Simulation summary

Task: estimate the B3LYP result for Pb7CrZr8O24 (P1).
Answer: crystal density 7.22 g/cm³ and E_hull (compound itself excluded from the hull) 82 meV atom⁻¹